## TaSi3C4 (P3m1)
GGA-PBE results
length of lattice vector a: 3.154 Å
cell parameter along the c axis: 10.67 Å